Formula; Symmetry; Theory; Remark; Calculated electronic band gap [eV]
KNdTe4; P4/nbm; HSE06 hybrid DFT; 4f levels left out; 0.77